## ordered In₀.₂₅Al₀.₇₅P in P4̄3m, #215, Co_Al center, atomically ordered alloy, each species in equilibrium with its pure elemental phase
rev-vdW-DF2 with HSE06 band edges results
remark: not checked against measurements
defect formation energy E^f for a mid-gap Fermi level: 2.34 eV
equilibrium charge state for a mid-gap Fermi level: -1 e

## monoclinic HfO2 in P21/c, N on O's site next to Zr on Hf's site, charge +2, spin 1/2, on the O site with 3 Hf at a mean 2.08 Å, about C1 symmetry, nucleus: Zr with 6 O at 2.04 to 2.28 Å and 1 N at 2.15 Å, part of the defect, 2.15 Å from the atom with the most spin
HSE06 results
remark: the isotropic part is numerically unsure by about 3 MHz; the isotropic part lacks core polarization
isotropic hyperfine parameter a for zirconium-91: 4.13 MHz

## product complex of the gas-phase protolysis Rh(MeCp)(chd) + N2H4 → Rh(NH2NH)(chd) + MeCpH, singlet; MeCpH: 1-methylcyclopentadiene, chd: 1,3-cyclohexadiene
ωB97X-D3(BJ) results
r(Rh–C) of the scissile bond: 2.24 angstrom
Mayer bond index of the Rh-C bond that the reaction cleaves: 0.96
r(H–N) of the scissile bond: 2.55 angstrom
Mayer bond index of the H-N bond that the reaction cleaves: 0.00
Rh–N distance (bond formed in the reaction): 2.03 angstrom
Rh–N Mayer BO (bond made in the reaction): 1.09

## amorphous In-Ga-Zn oxide (In:Ga:Zn = 2:1:3), O atom (bonded to 3 In and 1 Zn; 2.49 Å from the defect) at interstitial H (charge +1; as a hydroxyl; nearest metals Zn at 2.4 Å, In at 2.5 Å, Zn at 2.7 Å, In at 2.7 Å and Ga at 3.0 Å)
r2SCAN results
remark: such values missed their lab check; a learned potential made the glass; includes a lasting rearrangement of the glass
electric quadrupole coupling constant C_Q of the O-17 nucleus: 2.75 MHz
EFG asymmetry parameter η: 0.70

## substitutional Ru (for Ni) at the NiAl(110)‖BLG coincidence interface, solute substituted into the most highly compressed Ni site, one per 1.04 nm², 9:20 surface cells matched, rotation angle 30°, graphene strains 0.8% and -1.2%
r²SCAN+rVV10 results
remark: not checked against measurements; an idealized interface, with no sites tried inside the graphene
solute segregation energy, referenced to a substitutional site in bulk NiAl (negative values favour segregation): 0.10 eV

## TaN (tantalum nitride) in P6̄2m, #189, Liᵢ center
r2SCAN results
remark: not checked against measurements; may not be converged with the cell's size
dissolution energy of Li, referenced to bulk Li: 4.81 eV

## MoO2Cl2 adsorbed on Si(111), with one F on each top Si atom, coverage 0.87 per nm², intact
r²SCAN+rVV10 results
remark: an idealized termination
surface preparation energy (distortion to the adsorption geometry): 0.20 eV
deformation energy of the adsorbate: 0.03 eV
interaction energy (E_int) of the distorted fragments, adsorbate and surface: -0.69 eV
nonlocal vdW term of the adsorption energy: -0.35 eV
change in zero-point energy upon adsorption: 0.02 eV
highest adsorbate harmonic frequency: 1035 cm-1

## amorphous indium gallium oxide with an atomic In:Ga ratio of 1:5, O atom (bonded to 3 Ga; 3.12 Å from the defect) at an O vacancy (charge 0; the missing O was bonded to 3 Ga; nearest metals Ga at 1.5 Å, Ga at 1.6 Å, Ga at 2.3 Å, In at 3.5 Å and Ga at 3.7 Å)
r2SCAN results
remark: not checked against measurements; a learned potential made the glass; with the core hole its sign may differ
initial-state oxygen 1s core-electron binding energy minus its mean value in the film without defects: 0.19 eV
O 1s binding energy shift without final-state effects, relative to the same atom in the absence of the defect: -0.44 eV

## intermetallic NbAl₃ in I4/mmm, #139, Y_Al center, most stable of the symmetry-inequivalent sites
optB86b-vdW on r²SCAN geometries results
remark: not checked against measurements
dissolution energy of Y with elemental bulk Y and Al as reference states: 1.60 eV

## P-4m2 phase of Si₃Ge with cadmium substituted for 6.25% of its germanium atoms (7.5×10²⁰ dopants per cm³), ordered alloy, periodically repeated neutral dopants, lattice constants fixed at the undoped r2SCAN values, no SOC
LAK on r²SCAN geometries results
remark: not checked against measurements; its carriers are neither clearly free nor bound
total moment μ_tot per dopant: 0.69 μ_B
magnetic moment of the cadmium atom: 0.07 μ_B
spin moment on the atoms adjacent to Cd: 0.14 μ_B

## hydroxylated hexagonal La2O3(0001), with 10.0 OH per nm², surface O atom (bonded to H and 3 La; donating an H bond to O; 0.8 Å below the adsorbate-free surface's top heavy atom) beside reacted HCOOH (split into CHO2 (on La) and H (on O)), coverage 0.83 per nm²
HSE06 ΔSCF on r²SCAN+rVV10 geometries results
remark: its lab check passed, but had no case like this; one of several forms of this termination; the surface is metastable, as it has a lower form; other products may be lower; a little less sure, as it converged slowly
O 1s binding energy (referenced to the vacuum level of the adsorbate-free surface, calibrated to one measured line): 533.80 eV

## β-Ga₂O₃, nearest-neighbor S_O–V_O pair, charge +1, spin 1/2, on the O site with 3 Ga at a mean 1.91 Å and the O site with 3 Ga at a mean 1.91 Å, about C1 symmetry, nucleus: O with 3 Ga at 1.84 to 1.95 Å, 1.85 Å from the atom with the most spin
DD-PBE0 on HSE06 geometries results
remark: this charge is never the stable one
isotropic hyperfine parameter a for ¹⁷O: -31.2 MHz
¹⁷O dipolar hyperfine coupling T (A∥ = a_iso + 2T): -6.98 MHz
¹⁷O quadrupole coupling constant: 6.63 MHz
local spin population from Voronoi analysis: 0.042 electrons

## reaction Sc(Me-amd)3* → Sc(Me-amd)2* + Me-amd* on Al/Sc-terminated Al3Sc(111) precovered with 2.5 CH3CH(CH2)CH3 per nm², 2.03 nm² cell, Me-amd: N,N'-dimethylacetamidinate
harmonic transition-state theory on optB88-vdW//rev-vdW-DF2 results
remark: the same calculation in rev-vdW-DF2 missed its lab check on clean surfaces' barriers; may be too fast, as any rise to the separated fragments isn't counted
lg(k_fwd/s⁻¹) at 200 °C: 1.5
lg(k_fwd/s⁻¹) at 300 °C: 3.5
lg(k_fwd/s⁻¹) at 400 °C: 5.0
base-10 logarithm of the reaction probability per incident gas molecule at 300 °C, if not blocked by the layer: -1.7

## dissociation of adsorbed SiH₂Cl₂ into adsorbed SiH₂Cl and adsorbed Cl on Ni-terminated δ-Ni₂Si(100), axes ordered b < a < c, at a CO precoverage of 5.7 nm⁻², slab area 1.05 × 10⁻¹⁴ cm² per cell
harmonic transition-state theory on RPBE//rev-vdW-DF2 results
remark: the barrier may be too high, as the path starts above the reactants' lowest state; the saddle has no imaginary mode on a rigid slab; the layer rearranges into a higher form than its reference, and a lower one may exist; the barrier may be too low, as DFT didn't follow the whole path
base-10 logarithm of the reaction probability per incident gas molecule at 300 °C, if not blocked by the layer: -14.0

## Mo(N(CH3)2)4 adsorbed on Si-terminated tetragonal MoSi2(112)
detailed balance with unit sticking on rev-vdW-DF2 results
remark: this method missed its lab check on binding energies; some starts fell apart, so it may be short-lived
log10 k_des(200 °C) in s⁻¹: -8.6
log10 k_des(300 °C) in s⁻¹: -3.1
log10 k_des(400 °C) in s⁻¹: 0.7

## lone Pd adatom at a step of Ir(100) whose edge runs along a close-packed row
transition-state theory on PBEsol with r²SCAN+rVV10's prefactor results
remark: the same calculation in r2SCAN+rVV10 missed its lab check on barriers
rate constant k(25 °C) per path for descent of the step by hopping: 7.4e-08 s⁻¹
rate constant k(100 °C) per path for descent of the step by hopping: 0.00065 s⁻¹
rate constant k(250 °C) per path for descent of the step by hopping: 20 s⁻¹
rate constant k(400 °C) per path for descent of the step by hopping: 6300 s⁻¹

## 3C-SiC, nearest-neighbor P_Si–Hᵢ pair, 3C polytype, charge 0, C3v symmetry, local vibrational mode: the 4th highest of 4 found about its light atoms, mostly of atoms other than the defect's H and P, in a phonon gap
r2SCAN results
remark: the defect has a further local mode, which wasn't calculated
kinetic energy distribution (KED) fraction for one carbon atom 1.90 Å from the defect's phosphorus: 0.55
fraction of the mode's kinetic energy on a C atom 1.84 Å from the defect's P atom (larger fraction of 2 such atoms): 0.03
squared amplitude of the normalised mass-weighted eigenvector on a C atom 1.84 Å from the defect P, smaller of 2 such values: 0.02

## clean (110) surface of molybdenum, band of the C-O stretch of O bonded to C and two Mo (the 2nd highest in wavenumber of 3 such; one mode per cell) at the reacting site after the step Ru(dmbd)(CO)3 → Ru(dmbd)(CO)2* + CO* (dmbd = 2,3-dimethylbutadiene), computational cell 1.1 nm² in area
rev-vdW-DF2 results
remark: the product may have lower forms
d_avg of the bonds involved in the stretching mode: 1.339 angstrom

## amorphous In-Ga-Zn oxide (In:Ga:Zn = 1:3:2), O atom (neighbours Ga at 1.87 Å (which has 4 O), Ga at 1.95 Å (5 O), Zn at 1.96 Å (4 O)), defect-free, quenched sample 6, 1 eV broadening, energy scale calibrated to ZnO's measured peak
r²SCAN with a full core hole results
remark: such values missed their lab check; a learned potential made the glass
oxygen K-edge XAS onset (0.25 Mb cross-section threshold): 532.33 eV
centre of gravity of the oxygen K-edge X-ray absorption spectrum over 528–548 eV: 538.37 eV
location of the 1st of 3 maxima in the O K-edge absorption cross-section: 534.9 eV
photon energy of O K-edge absorption peak 2 of 3: 537.0 eV
O K-edge XAS peak energy E_peak (3rd of 3): 539.6 eV

## organosilicate glass (SiCOH) with one methyl group to each Si (modelled as Si22C22O33H66), reaction Si-CH3 + HBr → Si-Br + CH4 of one molecule with one Si-CH3 bond, at one 1.84 Å bond picked as typical, with the attacked Si bonded to O at 1.63, O at 1.63, O at 1.63 and C at 1.84 Å, and the leaving C to 3 H and 1 Si at angles of 111°, 111° and 111° to the bond, in the product
r²SCAN+rVV10 results
remark: the glass is a bond-switching model
Bader charge on Si at the site of attack: 3.16 e
Bader effective charge of the Br atom originating from the molecule: -0.71 e

## interstitial H near the interface of ZrO₂/SiO₂ on Si(001), 1.3 Å into the amorphous SiO2 from interface 1, the upper (001) face of Si against SiO2, bonded to 1 O at charge +1, bonded to 1 Si at charge -1, Fermi level at the VBM of Si, against H2 molecules
HISS results
remark: one site in one model; not checked against measurements
ΔHf (q = +1): 0.53 eV

## GaN in the flat-layer P6_3/mmc-type hexagonal structure (planarity imposed), with Mg on 25% and W on 8.33% of cation sites, zero external stress, random alloy modelled by one Ga₃₂Mg₁₂W₄N₄₈ SQS
r²SCAN+rVV10 results
CN_eff(N): 3.8
average bond distance of N to its bonded neighbors: 1.985 angstrom

## first transition state in the aqueous cleavage of the Si-O bond of SiF-O at a corner of the prism Si6O9, on the edge between its two triangles, whose other corners bear H (a cluster model of SiO2) by acid hydrolysis with H3O⁺, 3 further explicit waters, etchant at 1 mol/L, associative path; at this point: Si-O forms
B3LYP-D4/C-PCM results
Si–O(leaving group) distance: 1.631 angstrom
absolute value of the imaginary frequency: 103 cm-1
r(Si–O, forming): 2.360 angstrom
∠(forming bond, bond to LG): 82 deg

## alpha-Al₂O₃, Cr_Al center, charge -2, spin 5/2, about C3 symmetry, nucleus: O with 4 Al at 1.86 to 1.98 Å, 2.99 Å from the atom with the most spin, mean of 3 alike
HSE06 results
isotropic hyperfine parameter a for ¹⁷O: -4.55 MHz
¹⁷O dipolar hyperfine coupling T (A∥ = a_iso + 2T): -0.74 MHz
¹⁷O quadrupole coupling constant: 2.27 MHz
EFG asymmetry parameter η: 0.42
local spin population from Voronoi analysis: 0.030 electrons
PAW-sphere s spin population of the atom: 0.002 electrons